crystal	case	theory	remark	log10 of the rate constant of crossing the barrier in s⁻¹ (from the adsorbed state, 25 °C)	log10 of the rate constant of crossing the barrier in s⁻¹ (from the adsorbed state, 250 °C)	log10 of the rate constant of crossing the barrier in s⁻¹ (from the adsorbed state, 600 °C)
amorphous SiO2 with 4.1 OH per nm²	etch step (*O)3Si(OH) + HF(g) + MeOH(g) → (*O)3SiF + CH3OH(g) + H2O(g) (HF replacing OH, with MeOH as the proton's relay), at a site where one Si atom starts bonded to O at 1.59, O at 1.61, O at 1.64, O at 1.65 Å, 1.45 nm² cell	transition-state theory on ωB97M-V//r²SCAN+rVV10	r2SCAN+rVV10 missed its lab check on barriers; one patch of a glass that a learned potential made; one site of one small amorphous model; the products lie above the transition state; the surface is metastable, as it has a lower form	-3.6	3.1	6.6
Si(110):H (1 H per top Si)	etch step (*Si)(*SiH)2Si(OH) + H2O(g) + NH3(g) → (*Si)(*SiH)Si(OH)2 + *SiH2 + NH3(g) (H2O breaking the Si-Si chain bond, with NH3 as the proton's relay), 1.25 nm² supercell	transition-state theory on HSE06-D3(BJ)//r²SCAN+rVV10	r2SCAN+rVV10 missed its lab check on barriers	-28.8	-11.8	-2.8